NiPt2 (space group C2/m, no. 12) was studied in r²SCAN, where its Drude plasma frequency equals 4.64 eV, its square root of the mean-square Fermi velocity equals 3.93 ×10⁵ m/s, its ρ0 × λ equals 10.4 ×10⁻¹⁶ Ω m², its lowest Drude plasma frequency equals 2.85 eV, its maximum Drude plasma frequency equals 6.39 eV and its best-axis ρλ equals 5.99 ×10⁻¹⁶ Ω m².
Zn5Ga (space group P4/mmm) was studied in r²SCAN, where its nearest-neighbour spacing d(Zn–Zn) equals 2.70 angstrom and its nearest-neighbour spacing d(Ga–Ga) equals 2.76 angstrom.
Within r²SCAN, Ir5Nb2Rh (space group Pbam, no. 55) is found to have a cell volume per atom of 14.8 Å3/atom.
CuCr2O4H (space group P-6m2) was studied in HSE06, where its calculated energy band gap equals 3.51 eV.
GeNi6Zn5 (space group Immm, no. 71) was studied in r²SCAN, where its average Bader volume of Ni equals 11.9 Å³, its average Bader volume of Zn equals 11.2 Å³ and its average Bader volume of Ge equals 13.0 Å³.
La2Au2Zn15 (space group R-3m) was studied in r²SCAN, where its cell volume per atom equals 16.6 Å3/atom.
BaCu3O12Rh4 (space group Im-3, no. 204) was studied in r²SCAN+U, where its unscreened Drude plasma energy equals 1.92 eV, its lowest plasmon frequency equals 21.65 eV, its total solar absorptance of an opaque surface equals 67 %, its T_vis of a 10 nm film equals 40 % and its average interband ε₂ between 800 and 2500 nm equals 6.6.
B2Na2O6Sn (space group R-3, no. 148) was studied in r²SCAN, where its shear modulus of elasticity equals 50.5 GPa, its Young's modulus E equals 129 GPa, its Poisson's ratio equals 0.27, its volumetric mass density equals 3.96 g cm⁻³, its K equals 90.9 GPa and its universal anisotropic index equals 2.0.
CCo3Sc (space group Pm-3m, no. 221) was studied in r²SCAN, where its real relative permittivity (n² − k²) at 633 nm equals 17 and its absorptive part ε2 of the complex permittivity for 633 nm light equals 22.
Within r²SCAN, Ba2O6PoTh (space group R-3, no. 148) is found to have an electron effective mass m* of 1.00 m₀.
Within r²SCAN+rVV10, C12Li (space group P6/mmm, no. 191) is found to have an absorption cross section per unit volume of a small sphere in water from 400 to 700 nm of 19 μm²/μm³ and an absorption cross section per unit volume of a small sphere in water from 700 to 1350 nm of 24 μm²/μm³.
Within r²SCAN, CCo2MnSc (space group P4/mmm, no. 123) (remark: metallic, and in good metals electrons carry most of the heat) is found to have a bulk-to-shear modulus ratio of 1.69, a longitudinal sound velocity of 6.06 km s⁻¹, a shear sound velocity of 3.49 km s⁻¹, a mean sound velocity vm of 3.88 km s⁻¹, a Debye temperature TD of 508 K and a κ_min of 1.4 W/(m K).